Calculated properties

r²SCAN predicts that the orthorhombic Rb2SiAs2 (110) surface in Ibam has a surface energy of 0.20 J/m². r2SCAN+rVV10 predicts that monolayer SnSe on Pt(110) (remark: the sheet didn't stay whole) has a unrelaxed work of separation of 3.27 J/m², a spacing of 1.65 Å, a work function of the contact of 5.40 eV and a change of vacuum level on adding the sheet of -1.26 eV. r2SCAN+rVV10 predicts that HfTe5(010) [Cmcm] on top of FeCo(110) [Pm-3m] has a work of separation of 1.50 J/m², a shortest distance across of 2.43 Å and a contact potential of -0.368 eV. r2SCAN+rVV10 with HSE06 band edges predicts that InN(11-20) [P63mc]/BaTiO3(11-20) [R3m] has a valence offset (film less substrate) of 1.70 eV and a conduction offset (film less substrate) of -1.28 eV.